DFT results

BaPt2In (R-3m)
functional: DFT (r2SCAN)
L*: 76
a* (CIELAB colour): -1
b* (CIELAB color): 11
chroma (C*ab): 11

TiNb3C2As2 (P3m1)
functional: DFT (r2SCAN)
L*: 77
a* (CIELAB colour): 2
b* (CIELAB color): 3
chroma (C*ab): 4

HfMnAs2 (P-3m1)
functional: DFT (r2SCAN)
L*: 74
a* (CIELAB colour): 2
b* (CIELAB color): 6
chroma (C*ab): 7

YAuTe2 (Amm2)
functional: r²SCAN+rVV10
L*: 72
a* (CIELAB colour): 1
b* (CIELAB color): 10
chroma (C*ab): 10

La4Mg7Ge6 (C2/m)
functional: DFT (r2SCAN)
L*: 76
a* (CIELAB colour): 1
b* (CIELAB color): -1
chroma (C*ab): 1

Hf2NbZn2 (C2/m)
functional: DFT (r2SCAN)
L*: 78
a* (CIELAB colour): 1
b* (CIELAB color): 3
chroma (C*ab): 3

Y6Mg23Te (Fm-3m)
functional: DFT (r2SCAN)
L*: 85
a* (CIELAB colour): 0.00
b* (CIELAB color): -1
chroma (C*ab): 1

Zr6Bi2Te (Amm2)
functional: DFT (r2SCAN)
L*: 79
a* (CIELAB colour): -1
b* (CIELAB color): 10
chroma (C*ab): 10

Nb2NiSe2S4 (C2/m)
functional: r²SCAN+rVV10
L*: 66
a* (CIELAB colour): 0.00
b* (CIELAB color): 0.00
chroma (C*ab): 0.00

Pd7GeAs2 (I4/mmm)
functional: DFT (r2SCAN)
L*: 82
a* (CIELAB colour): -1
b* (CIELAB color): 8
chroma (C*ab): 8

Pt3Ga2Sn (P2_1/m)
functional: DFT (r2SCAN)
L*: 76
a* (CIELAB colour): 1
b* (CIELAB color): 1
chroma (C*ab): 1

SrYS2 (R-3m)
functional: DFT (r2SCAN)
L*: 49
a* (CIELAB colour): 43
b* (CIELAB color): 40
chroma (C*ab): 59

Ti3SbN (Cmcm)
functional: DFT (r2SCAN)
L*: 75
a* (CIELAB colour): 0.00
b* (CIELAB color): 4
chroma (C*ab): 4

La2Rh3Sb2 (I213)
functional: DFT (r2SCAN)
L*: 72
a* (CIELAB colour): 2
b* (CIELAB color): 4
chroma (C*ab): 5

LaPt2Au4 (I4/mmm)
functional: DFT (r2SCAN)
L*: 76
a* (CIELAB colour): 5
b* (CIELAB color): 4
chroma (C*ab): 6

Y2Pd4Zn3 (Cmce)
functional: DFT (r2SCAN)
L*: 79
a* (CIELAB colour): 2
b* (CIELAB color): 6
chroma (C*ab): 6

Au7Sb3 (Immm)
functional: DFT (r2SCAN)
L*: 91
a* (CIELAB colour): 0.00
b* (CIELAB color): 2
chroma (C*ab): 2

BaAgAuZn (R3m)
functional: DFT (r2SCAN)
L*: 84
a* (CIELAB colour): -2
b* (CIELAB color): 7
chroma (C*ab): 7

NiAs-type cobalt arsenide
functional: DFT (r2SCAN)
L*: 76
a* (CIELAB colour): -1
b* (CIELAB color): 16
chroma (C*ab): 16

Sc3PdSe (Cmcm)
functional: DFT (r2SCAN)
L*: 66
a* (CIELAB colour): 7
b* (CIELAB color): 4
chroma (C*ab): 7

Y6Ru5Ga (Immm)
functional: DFT (r2SCAN)
L*: 74
a* (CIELAB colour): 4
b* (CIELAB color): 10
chroma (C*ab): 11

Zr3CoAl3Sn2 (P-62m)
functional: DFT (r2SCAN)
L*: 75
a* (CIELAB colour): 3
b* (CIELAB color): 0.00
chroma (C*ab): 3

LaSb3 (Pm-3m)
functional: r²SCAN+rVV10
L*: 85
a* (CIELAB colour): -2
b* (CIELAB color): 4
chroma (C*ab): 4

V2WMn (P4/mmm)
functional: DFT (r2SCAN)
L*: 80
a* (CIELAB colour): 3
b* (CIELAB color): 0.00
chroma (C*ab): 3

HfNiPdZn (F-43m)
functional: DFT (r2SCAN)
L*: 70
a* (CIELAB colour): -1
b* (CIELAB color): 1
chroma (C*ab): 2

Ti3Nb2Ga2 (R-3m)
functional: DFT (r2SCAN)
L*: 80
a* (CIELAB colour): 0.00
b* (CIELAB color): 3
chroma (C*ab): 3

MgRh6Ir (Fm-3m)
functional: DFT (r2SCAN)
L*: 92
a* (CIELAB colour): -1
b* (CIELAB color): 5
chroma (C*ab): 5

Ca2Ir2Zn3Sn (Cm)
functional: DFT (r2SCAN)
L*: 80
a* (CIELAB colour): 0.00
b* (CIELAB color): 6
chroma (C*ab): 6

HfRuRhZn (Pmmm)
functional: DFT (r2SCAN)
L*: 76
a* (CIELAB colour): -5
b* (CIELAB color): 1
chroma (C*ab): 6

Ta2NiPt (P4mm)
functional: DFT (r2SCAN)
L*: 79
a* (CIELAB colour): 1
b* (CIELAB color): -3
chroma (C*ab): 3

lanthanum diselenide (I4/mmm)
functional: r²SCAN+rVV10
L*: 55
a* (CIELAB colour): 16
b* (CIELAB color): 5
chroma (C*ab): 16

Ca5Pt2Ga (I4/mcm)
functional: DFT (r2SCAN)
L*: 80
a* (CIELAB colour): 1
b* (CIELAB color): 2
chroma (C*ab): 3